Computed values

At the r2SCAN molecular dynamics level, a PKA on the Hf sublattice of HfO₂ (baddeleyite-type P2_1/c (a < b < c, β = 99°), 7-fold coordinated by O, 192 atoms, T = 0 K, PKA direction ~3° from a bond line, aimed toward the bonded atom, 3° from the direction toward a bonded neighbour, 112° from c, passing 0.2 Å from the O atom 2.0 Å ahead, one run at E_PKA = 51.4 eV) shows a recoil atom kinetic energy after 8.86 fs of 41.86 eV, a recoil atom kinetic energy after 13.08 fs of 32.96 eV, a recoil atom kinetic energy after 18.78 fs of 26.33 eV, a recoil atom kinetic energy after 27.5 fs of 18.00 eV, a recoil atom kinetic energy after 41.27 fs of 7.63 eV and a recoil atom kinetic energy after 62.6 fs of 2.68 eV.

According to r2SCAN molecular dynamics, a PKA on the Si sublattice of Si₂N₂O (sinoite, axes c < b < a, struck atom with 3 N and 1 O bonds, 200-atom supercell at 0 K, kick tilted about 3° from [010], 31° from aiming at a bonded neighbour, straight-line impact parameter 0.9 Å relative to the N atom 1.5 Å ahead, single MD run after a 51.4 eV kick) has a recoil atom kinetic energy after 415.72 fs of 0.27 eV and a recoil atom kinetic energy after 622.09 fs of 0.00 eV.

According to r2SCAN molecular dynamics, a PKA on the O sublattice of InGaZnO₄ (layered, Ga/Zn-ordered structure, axes b < a < c, bonded to 2 Ga and 2 Zn, 182-atom cell at 0 K, kicked about 3° off the line of one of its bonds, towards that neighbour, 3° from pointing at a bonded neighbour, 82° from the c axis, on a line that passes 0.1 Å from the Ga atom 1.9 Å ahead, one trajectory after a recoil of 35.7 eV) (remark: may be off, as a trajectory didn't conserve energy well) has a recoil atom kinetic energy after 312.73 fs of 0.08 eV, a recoil atom kinetic energy after 470.23 fs of 0.07 eV and a recoil atom kinetic energy after 702.72 fs of 0.03 eV.